Computed values

formula	space group	method	result
Ta₄Nb₃Au	Pmmm, No. 47	r2SCAN	reflectance at 450 nm 52 %; reflectance at 550 nm 57 %; reflectance at 633 nm 64 %; reflectance at 650 nm 65 %
K₃BiHg₂O₆	C2/m, No. 12	HSE06	calculated band gap 2.4 eV
Rb2HfBr2Cl4	I4/mmm	r²SCAN+rVV10	formation energy -2.2 eV/atom
Nb3NiAl3Ge2	P-62m	r2SCAN	Im ε_inter at ħω = 0.5 eV 50; Im ε_inter at ħω = 0.75 eV 35; Im ε_inter at ħω = 1 eV 36; Im ε_inter at ħω = 1.25 eV 37; Im ε_inter at ħω = 1.5 eV 47; Im ε_inter at ħω = 2 eV 17